Simulation summary

| Formula | Space group | Method | Result |
|---|---|---|---|
| Ba3Cu2Ga9 | No. 71 | r2SCAN | energy of formation -0.4 eV/atom |
| Mg2PtSi2 | No. 12 | r2SCAN | resistivity times mean free path along worst axis 32.3 ×10⁻¹⁶ Ω m² |